DFT results

| compound | space group | system | theory | remark | result | measured |
|---|---|---|---|---|---|---|
| Co$_3$Ru$_3$Ni$_2$ intermetallic | Pmm2 | - | LAK | - | magnetic moment 1.4 Bohr magnetons per atom | - |
| calcium bismuth tin oxide (CaBi$_2$SnO$_6$) | R$\bar{3}$ | (0001) plane strained biaxially by +0.75% | PBE+D3(BJ) | - | E(ε) − E(0) 1.164 meV per atom; avg. in-plane stress (+ = tension) 1.593 GPa | - |
| silver manganese silicide (Ag$_2$MnSi) | Fm$\bar{3}$m | - | PET-OMat-S (machine-learned potential) | without LO-TO splitting | ω$_{max}$(Γ) 174 cm-1 | - |
| Ge3 Ni2 Pd1 Ta1 Ti2 | Amm2 | (001) plane strained biaxially by -0.75% | SevenNet-l3i5 (machine-learned potential) | - | atomic volume 15 Å^3/atom | - |
| 2H-carborundum | - | uniaxial strain ∥ [0001]: -0.5% | DFT (PBE) | - | frequency of the lowest Γ-point optical mode (negative values denote imaginary frequencies) 257.0 cm-1; ε$_∞$ (isotropic average) 7.062 | unstrained SiC (2H, P63mc): electronic permittivity 6.84 (along c) |
| vanadium(II) selenide (VSe) | Cmcm | [010]–[001] shear strain: +2.25% | SevenNet-l3i5 (machine-learned potential) | doubtful: it relaxed to a cell whose proportions differ from the given one's by over 8% | E(ε) − E(0) 1.785 meV per atom; shear stress 1.425 GPa | - |
| B2 ruthenium monoaluminide | Pm$\bar{3}$m | (111) plane strained biaxially by -1.5% | DFT (PBEsol) | - | near-Fermi-level density of states (DOS, window half-width ≈ 0.2 eV) 0.756 states/eV per atom; mean carrier speed at the Fermi energy 5.782 10⁵ m/s; E(ε) − E(0) 8.690 meV per atom; avg. in-plane stress (+ = tension) -7.046 GPa | - |
| stannous selenide (SnSe) | - | two-dimensional crystal, keeping the GeSe lattice | PW91 | - | IP 4.1 eV | - |